amorphous InGaZnO4 (cooled at 3 K/ps), Zn atom (neighbours O at 1.90, 1.98 and 2.04 Å; H at 1.74 Å; nearest metal Ga at 2.85 Å; 1.74 Å from the defect) at an O vacancy holding one H (charge +1; as H on metal; the missing O was bonded to 2 In and 1 Zn; nearest metals Zn at 1.8 Å, In at 2.1 Å, In at 2.1 Å, Ga at 3.3 Å and Zn at 3.5 Å) / LAK on r2SCAN geometries (remark: such values missed their lab check; a learned potential made the glass) / QCC C_Q for Zn-67 24.9 MHz / quadrupolar asymmetry parameter η_Q 0.61
amorphous In-Ga-Zn oxide (In:Ga:Zn = 1:1:2), Zn atom (bonded to 4 O; 3.29 Å from the defect) at an O vacancy holding two H (charge 0; as two H on metals; the missing O was bonded to 2 In and 2 Zn; nearest metals Zn at 2.1 Å, Zn at 2.2 Å, In at 2.2 Å, In at 2.5 Å and Zn at 3.5 Å) / HSE06 on r2SCAN geometries (remark: such values missed their lab check; a learned potential made the glass; the sign means little, as η is near 1) / QCC C_Q for Zn-67 -32.8 MHz
amorphous Ga-Zn-O with Ga:Zn = 1:5, Zn atom (bonded to 3 O; to 4 O without the defect; 2.64 Å from the defect) at an O vacancy (charge +2; the missing O was bonded to 1 Ga and 2 Zn; nearest metals Zn at 2.3 Å, Zn at 2.6 Å, Zn at 2.7 Å, Zn at 2.7 Å and Ga at 3.1 Å) / HSE06 on r2SCAN geometries (remark: such values missed their lab check; a learned potential made the glass; includes a lasting rearrangement of the glass) / QCC C_Q for Zn-67 54.5 MHz
non-crystalline In–Ga–Zn oxide with [In]:[Ga]:[Zn] = 1:3:6, Zn atom (bonded to 4 O; 2.96 Å from the defect) at an O vacancy holding one H (charge +1; as H on metal; the missing O was bonded to 1 In and 2 Zn; nearest metals Zn at 1.9 Å, In at 2.1 Å, Zn at 2.4 Å, Zn at 3.0 Å and Zn at 3.0 Å) / r2SCAN meta-GGA (remark: such values missed their lab check; a learned potential made the glass) / QCC C_Q for Zn-67 -19.2 MHz / quadrupolar asymmetry parameter η_Q 0.17
amorphous In-Ga-Zn oxide (In:Ga:Zn = 1:3:2), Zn atom (bonded to 5 O; 3.18 Å from the defect) at interstitial H (charge -1; as H on metal; nearest metals In at 1.8 Å, Zn at 2.0 Å, In at 2.8 Å, Ga at 2.9 Å and Zn at 3.2 Å) / LAK on r2SCAN geometries (remark: such values missed their lab check; a learned potential made the glass; usually not the lowest form at this charge) / QCC C_Q for Zn-67 -22.5 MHz
non-crystalline In–Ga–Zn oxide with [In]:[Ga]:[Zn] = 4:2:3, Zn atom (bonded to 4 O; 2.54 Å from the defect) at interstitial H (charge -1; as a hydroxyl; nearest metals Zn at 2.3 Å, Zn at 2.3 Å, Zn at 2.5 Å, In at 2.7 Å and In at 3.1 Å) / LAK on r2SCAN geometries (remark: such values missed their lab check; a learned potential made the glass; it may ionize in a larger cell; metals trap two of the electrons, and in HSE06 such forms are almost never as stable as charge +1; the sign means little, as η is near 1) / QCC C_Q for Zn-67 -26.0 MHz
non-crystalline In–Ga–Zn oxide with [In]:[Ga]:[Zn] = 1:1:4, Zn atom (bonded to 5 O; 3.61 Å from the defect) at an O vacancy (charge 0; the missing O was bonded to 1 In, 1 Ga and 1 Zn; nearest metals Ga at 1.4 Å, In at 1.8 Å, Zn at 2.5 Å, In at 3.5 Å and In at 3.5 Å) / LAK on r2SCAN geometries (remark: such values missed their lab check; a learned potential made the glass) / QCC C_Q for Zn-67 7.2 MHz
non-crystalline In–Ga–Zn oxide with [In]:[Ga]:[Zn] = 2:2:1, Zn atom (bonded to 4 O at 1.95 to 2.01 Å), no defects, quench #5 / r2SCAN meta-GGA (remark: such values missed their lab check; a learned potential made the glass) / QCC C_Q for Zn-67 18.9 MHz / quadrupolar asymmetry parameter η_Q 0.68
non-crystalline In–Ga–Zn oxide with [In]:[Ga]:[Zn] = 5:1:6, Zn atom (bonded to 5 O; 3.85 Å from the defect) at an O vacancy (charge +2; the missing O was bonded to 2 In and 1 Ga; nearest metals In at 2.2 Å, Ga at 2.5 Å, Zn at 3.2 Å, Zn at 3.3 Å and In at 3.3 Å) / LAK on r2SCAN geometries (remark: such values missed their lab check; a learned potential made the glass; includes a lasting rearrangement of the glass) / QCC C_Q for Zn-67 16.9 MHz
non-crystalline In–Ga–Zn oxide with [In]:[Ga]:[Zn] = 3:1:1, Zn atom (bonded to 5 O at 1.92 to 2.21 Å), no defects, quench #4 / LAK on r2SCAN geometries (remark: such values missed their lab check; a learned potential made the glass) / QCC C_Q for Zn-67 -26.2 MHz
amorphous In-Zn-O with In:Zn = 1:3, Zn atom (bonded to 5 O; 3.78 Å from the defect) at interstitial H (charge -1; as a hydroxyl; nearest metals Zn at 2.2 Å, Zn at 2.3 Å, Zn at 2.4 Å, Zn at 2.6 Å and In at 2.8 Å) / r2SCAN meta-GGA (remark: such values missed their lab check; a learned potential made the glass; it may ionize in a larger cell; metals trap two of the electrons, and in HSE06 such forms are almost never as stable as charge +1) / QCC C_Q for Zn-67 24.9 MHz / quadrupolar asymmetry parameter η_Q 0.56
amorphous In-Ga-Zn oxide (In:Ga:Zn = 1:2:1), Zn atom (bonded to 4 O at 1.93 to 2.01 Å), defect-free, quenched sample 1 / HSE06 on r2SCAN geometries (remark: such values missed their lab check; a learned potential made the glass) / QCC C_Q for Zn-67 -15.6 MHz
non-crystalline In–Ga–Zn oxide with [In]:[Ga]:[Zn] = 2:1:3, Zn atom (neighbours O at 1.96, 1.99 and 2.08 Å; H at 1.61 Å; nearest metal Zn at 2.89 Å; 1.61 Å from the defect) at an O vacancy holding one H (charge -1; as H on metal; the missing O was bonded to 1 In and 2 Zn; nearest metals Zn at 1.9 Å, Zn at 2.2 Å, In at 2.4 Å, In at 2.8 Å and Zn at 3.1 Å) / HSE06 on r2SCAN geometries (remark: such values missed their lab check; a learned potential made the glass; it may ionize in a larger cell; metals trap two of the electrons, and in HSE06 such forms are almost never as stable as charge +1) / QCC C_Q for Zn-67 23.1 MHz / quadrupolar asymmetry parameter η_Q 0.85
amorphous In-Ga-Zn oxide (In:Ga:Zn = 10:1:1), Zn atom (neighbours O at 2.01, 2.01, 2.02, 2.13 and 2.43 Å; nearest metal Ga at 3.01 Å; 2.42 Å from the defect) at interstitial H (charge +1; as a hydroxyl; nearest metals Zn at 2.4 Å, In at 2.6 Å, Ga at 2.6 Å, In at 2.7 Å and In at 2.8 Å) / HSE06 on r2SCAN geometries (remark: such values missed their lab check; a learned potential made the glass) / QCC C_Q for Zn-67 13.1 MHz / quadrupolar asymmetry parameter η_Q 0.73
amorphous In-Zn oxide (In:Zn = 1:2), Zn atom (bonded to 5 O at 2.00 to 2.33 Å), defect-free, quenched sample 1 / r2SCAN meta-GGA (remark: such values missed their lab check; a learned potential made the glass) / QCC C_Q for Zn-67 22.1 MHz / quadrupolar asymmetry parameter η_Q 0.54
amorphous In-Zn-O with In:Zn = 1:5, Zn atom (bonded to 4 O; to 5 O without the defect; 2.41 Å from the defect) at interstitial H (charge +1; as a hydroxyl; nearest metals Zn at 2.4 Å, Zn at 2.5 Å, Zn at 2.6 Å, Zn at 2.6 Å and Zn at 2.7 Å) / r2SCAN meta-GGA (remark: such values missed their lab check; a learned potential made the glass; includes a lasting rearrangement of the glass) / QCC C_Q for Zn-67 18.7 MHz / quadrupolar asymmetry parameter η_Q 0.10